Computed values

DFT (r2SCAN) gives BaMnNO [P4/nmm] a ΔHf of -1.68 eV per atom.
DFT (r2SCAN) predicts that O₄TiV [I4̄m2] has a ΔHf of -2.94 eV per atom.
DFT (r2SCAN) predicts that Bi2HfO4Te [P4/mmm] has a ΔHf of -1.91 eV per atom.
r2SCAN+rVV10 predicts that LiMnAs [P4/nmm] has a ΔHf of -0.70 eV per atom.
r2SCAN+rVV10 predicts that BiCaLi [Pnma] has a ΔHf of -0.97 eV per atom.
DFT (r2SCAN) predicts that CuP₂YZn [P3m1] has a ΔHf of -0.91 eV per atom.
DFT (r2SCAN) predicts that NaBaVO₄ (sodium barium orthovanadate) [P3m1] has a ΔHf of -2.82 eV per atom.
r2SCAN+rVV10 predicts that ScC2O4Br3 [C2/m] has a ΔHf of -1.54 eV per atom.
DFT (r2SCAN) gives CsBaTa2S6 [C2] a ΔHf of -1.57 eV per atom.
DFT (r2SCAN) predicts that AlInSe₃ [Cc] has a ΔHf of -0.85 eV per atom.
r2SCAN+U predicts that CsF₆MgV [Imma] has a ΔHf of -3.46 eV per atom.
DFT (r2SCAN) predicts that GdWP [P-62m] has a ΔHf of -0.51 eV per atom.
DFT (PBE) predicts that tetragonal cerium dicarbide has a ΔHf of -0.16 eV per atom. Experimentally, CeC2 (I4/mmm) has a formation enthalpy of -97.1 kJ/mol (tetragonal, 298 K).
DFT (r2SCAN) predicts that BeNiSi₂Th [I4̄m2] has a ΔHf of -0.68 eV per atom.
DFT (r2SCAN) gives In₄Pd₅Th₂ [R3m] a ΔHf of -0.71 eV per atom.
DFT (PBE) gives LaTaON₂ (lanthanum tantalum oxynitride) [Pna2₁] a ΔHf of -1.96 eV per atom.
DFT (r2SCAN) predicts that F₆KTi₂ [P4/nmm] has a ΔHf of -3.41 eV per atom.
hybrid DFT (HSE06) predicts that Na3HfF7 [Fmm2] has a ΔHf of -3.40 eV per atom.
hybrid DFT (HSE06) gives As₂Cu₂K₃Li [C2/m] a ΔHf of -0.47 eV per atom.
DFT (r2SCAN) gives N₂TaW₂ [P6₃/mmc] a ΔHf of -0.66 eV per atom.
r2SCAN+rVV10 gives Br₃C₂O₄Y [C2/m] a ΔHf of -1.61 eV per atom.
DFT (r2SCAN) gives Ba₂CaIrO₆ [Fm3̄m] a ΔHf of -2.39 eV per atom.
rev-vdW-DF2 gives CuDyS₂ [R3̄m] a ΔHf of -1.32 eV per atom.
DFT (r2SCAN) gives Al₃Ba₂CaSi₃ [P6₃/mcm] a ΔHf of -0.43 eV per atom.